DFT results

As measured, ErP (Fm-3m) has a density of 7.472 g/cm³ (X-ray).
Q: What does r²SCAN give for ErP (Fm-3m)?
A: The calculated density is 7.48 g/cc and the density of states at the Fermi energy is 0.08 per eV per atom.

Q: What does r²SCAN give for B4AsP3 (I-42m)?
A: The calculated density is 3.61 g/cc, the decomposition energy (negative if stable) is 13 meV per atom and the E_coh per atom is 5.11 eV atom⁻¹.

Task: estimate the r²SCAN result for IrGe (Pnma).
Answer: calculated density 14.08 g/cc, decomposition energy (negative if stable) -15 meV per atom, E_coh per atom 5.84 eV atom⁻¹ and density of states at the Fermi energy 0.51 per eV per atom

Task: estimate the r²SCAN result for Ir4Zr4Sb4O (Cmm2) (treated as non-magnetic).
Answer: calculated density 10.40 g/cc and E_coh per atom 6.02 eV atom⁻¹